DFT results

Formula  Symmetry  Case  Functional  Remark  Result
PbCdBr2I2  C2/m  -  DFT (LDA)  -  ΔHf -1.1 eV atom⁻¹
ordered NbW0.5Mo0.5  F-43m, cubic  -  DFT-r2SCAN  -  a 6.442 Å; ρ_calc 11.57 g/cm³; average distance from each atom to its closest neighbor 2.790 Å
Mg2HgZn2O5  R3m, rhombohedral  at p = 6 GPa  DFT-r2SCAN  without LO-TO splitting  highest Γ-point phonon frequency 653 cm^-1
Hf3TiO8  C2/m  -2.4% biaxial strain in the (001) plane  DFT-PBEsol  without LO-TO splitting  highest Γ-point phonon frequency 805 cm^-1